Computed values

Cd₄HgS₄Te (Imm2), (100) surface plane, 8.5 Å thick by HSE06 → E_surf 0.29 J m⁻²
MoPt₈ (I4/mmm), (110) surface plane, 11.8 Å thick by MEAM (force field) → E_surf 2.15 J m⁻²
MgIn₂As₂ (P6₃/mmc), (0001) surface plane, 8.6 Å thick by r²SCAN → E_surf 0.87 J m⁻²
Ca3Pd2Ga3Ge (P-62m), (10-10) surface, 12.6 Å film by HSE12 (remark: doubtful: it includes the strain energy of another functional's geometry) → E_surf 0.92 J m⁻²